According to PET-OMat-S (machine-learned potential), AsGa3N4 (space group Pmm2) (remark: without LO-TO splitting) has a highest zone-center phonon of 625 cm⁻¹.
At the PBEsol level, rhombohedral nickel carbide shows a volume of 10 Å³ per atom.
At the PBEsol level, iron monosilicide (space group Pm3̄m) (-1% axial strain in the [001] direction) shows a density of states within about 0.2 eV of the Fermi level of 0.351 states/eV per atom, an energy relative to the unstrained cell of 1.375 meV/atom and a uniaxial stress, positive in tension of -4.265 GPa.
According to r2SCAN, Hg₃NiTi₈ (space group P4/mmm) (lattice parameters set to Ti₈NiZn₃ values) has a mean distance to the nearest neighbour of 2.706 Å and a mean distance from the Hg site to its 12 nearest neighbours of 2.885 Å.
According to PET-MAD-S 1.6 (machine-learned potential), Al₄Ga₂N₃P₃ (space group P3m1) has a shear modulus (Hill average) of 65.90 GPa, a Young's modulus (Hill average) of 167.5 GPa, an elastic constant C11 of 203.1 GPa, an elastic constant C12 of 63.67 GPa, an elastic constant C13 of 82.48 GPa and an elastic constant C33 of 242.5 GPa.
At the r2SCAN+rVV10 level, ZnLaCa (space group I4mm) (remark: doubtful: it includes the strain energy of another functional's geometry) shows a formation energy of -0.2 eV per atom.
In the lab, C (diamond, Fd-3m) shows a band gap of 5.5 eV (bulk). According to PBEsol, carbon (space group Cmcm) has a calculated band gap of 2.8 eV.
According to PBEsol, CuUSb₂ (space group P4/nmm) has a calculated band gap of 0.0 eV.
According to r2SCAN, B₂NP (space group P3m1) has a density of states within about 0.4 eV of the Fermi level of 0.171 states/eV per atom.
According to LDA, IrCo₅ (space group P4/mmm) (remark: doubtful) has a magnetocrystalline anisotropy (positive for an easy axis) of -0.299 meV/atom and a magnetocrystalline anisotropy per volume (positive for an easy axis) of -4.322 MJ/m³.
According to SevenNet-l3i5 (machine-learned potential), TiHf₃Ba₄O₁₂ (space group Amm2) has a lowest optical phonon at the zone centre (negative if imaginary) of 56.44 cm⁻¹.
According to MACE-MPA-0 (machine-learned potential), Sc4RhPd2Ga (space group R-3m) has a bulk modulus of 96 GPa.